{"formula": "amorphous SiO2 with 1.4 free OH per nm²", "case": "etch step (*O)3Si(OH) + H2O(g) + H2O(g) → (*O)2Si(OH)2 + *OH + H2O(g) (H2O breaking the Si-O back bond, with a second H2O as the proton's relay), at the Si that starts bonded to O at 1.62, O at 1.63, O at 1.65 and O at 1.66 Å, whose 1.66 Å bond breaks, 1.45 nm² cell", "xc": "rev-vdW-DF2//r²SCAN+rVV10", "remark": "r2SCAN+rVV10 missed its lab check on barriers; one patch of a glass that a learned potential made; one site of one small amorphous model; the barrier may be largely the molecule's release from another site; the surface is metastable, as it has a lower form", "activation barrier (from the adsorbed state) [eV]": 0.39, "transition-state energy (relative to the separated reactants) [eV]": -0.85, "reverse barrier (from the adsorbed products) [eV]": 1.08, "overall barrier (largest rise from any state to a later one, desorption included) [eV]": 0.46}
{"formula": "H/Si(111) at a coverage of one H on each first-layer Si", "case": "reaction Si-H* + Zr(NMe2)4 → Si-Zr(NMe2)3* + HNMe2 (ligand exchange on a hydrogen-ended surface), 1.15 nm² surface cell", "xc": "HSE06-D3(BJ)//r²SCAN+rVV10 with a ωB97M-V cluster correction", "remark": "not checked against measurements; a lower path may exist", "activation barrier (from the adsorbed state) [eV]": 0.80, "transition-state energy (relative to the separated reactants) [eV]": 0.06, "reverse barrier (from the adsorbed products) [eV]": 0.74, "overall barrier (largest rise from any state to a later one, desorption included) [eV]": 0.80}
{"formula": "hydroxylated α-Al2O3(0001), with 15.3 bridging OH per nm²", "case": "reaction O-H* + VO(OiPr)3 → O-VO(OiPr)2* + iPrOH (first ligand exchange), 1.37 nm² cell", "xc": "r²SCAN+rVV10", "remark": "this method missed its lab check on barriers", "activation barrier (from the adsorbed state) [eV]": 1.05, "transition-state energy (relative to the separated reactants) [eV]": -0.47, "reverse barrier (from the adsorbed products) [eV]": 0.46, "overall barrier (largest rise from any state to a later one, desorption included) [eV]": 1.05}
{"formula": "H-terminated Ge(100)-(2×1) (one H per dimer atom)", "case": "etch step (*Ge)2(*GeH)GeBr + HCl(g) → (*Ge)2GeBrCl + *GeH2 (HCl breaking the Ge-Ge dimer bond), 1.28 nm² supercell", "xc": "HSE06-D3(BJ)//r²SCAN+rVV10 with a ωB97M-V cluster correction", "remark": "r2SCAN+rVV10 missed its lab check on barriers; a lower path may exist", "activation barrier (from the adsorbed state) [eV]": 1.75, "transition-state energy (relative to the separated reactants) [eV]": 1.52, "reverse barrier [eV]": 1.47}